First-principles data

UPdIn (space group P-62m) by r2SCAN (remark: metallic, and in good metals electrons carry most of the heat) → bulk over shear modulus 2.80, longitudinal sound speed 3.46 km/s, transverse sound speed 1.70 km/s, mean sound speed 1.91 km/s, Debye temperature 202 K, minimum lattice thermal conductivity 0.48 W/(m K)
TaRb2Br4F2 (space group C2/m) by r²SCAN+rVV10 → mean Bader basin volume (Rb) 27.5 Å³, mean Bader basin volume (Ta) 12.5 Å³, mean Bader basin volume (Br) 38.2 Å³, mean Bader basin volume (F) 17.8 Å³
Pt9CrZr2 (space group P4/mmm) by r2SCAN → plasma frequency 3.40 eV, rms Fermi velocity 3.22 ×10⁵ m/s, resistivity times mean free path 16.2 ×10⁻¹⁶ Ω m², lowest plasma frequency 2.98 eV, highest plasma frequency 3.59 eV, resistivity times mean free path along best axis 14.2 ×10⁻¹⁶ Ω m²
MnHgKBr6 (space group P-31c) by r²SCAN+U+rVV10 → states at the Fermi level 0.65 per eV per atom